First-principles data

cryolite-type Na3CuF6 (P21/c) was studied in r²SCAN+U+rVV10, where its bulk modulus equals 58 GPa.

Within r²SCAN, Hf6C5H (C2/m) (no spin) is found to have a density of 12.52 g/cm³, a cohesive energy of 7.56 eV/atom and a states at Fermi level of 0.259 per eV per atom.